With r²SCAN+rVV10, we obtain for α-quartz SiO2(0001) with 9.7 F per nm², after replacing 2.1 O per nm² by 2 F each (1.44 nm² cell) a number of broken back bonds in the cell of 0.
Calculations on initially clean Rh(111) after adsorption of 1.3 F atoms per nm² (0.75 nm² surface cell) with r²SCAN+rVV10 (remark: its electronic state is in doubt; r2SCAN+rVV10's magnetism here may be an artefact) yield a number of broken back bonds in the cell of 0.
With r²SCAN+rVV10, we obtain for a rearranged form of fluorinated hexagonal La2O3(0001), with F, after adsorbing 0.8 HF per nm² (1.20 nm² cell) (remark: a rebuilt layer, which a real surface needn't reach) a number of broken back bonds in the cell of 2.
With r²SCAN+rVV10, we obtain for rearranged bare monoclinic ZrO$_{2}$(001) after adsorption of 11.2 HBr/nm² (1.07 nm² surface cell) (remark: a rebuilt layer, which a real surface needn't reach) a number of broken back bonds in the cell of 10.
With r²SCAN+rVV10, we obtain for HF-covered Si(111)-(2×2) adatom–rest-atom reconstruction (0.7 HF per nm², starting from the bare surface) (1.53 nm² surface cell) (remark: a rebuilt layer, which a real surface needn't reach) a number of broken back bonds in the cell of 6.
Calculations on hydroxylated α-Al2O3(1-102), with 4.1 terminal OH and 4.1 bridging OH per nm², after adsorbing 1.6 HF per nm² (1.22 nm² cell) with r²SCAN+rVV10 (remark: the starting surface has a lower form) yield a number of broken back bonds in the cell of 0.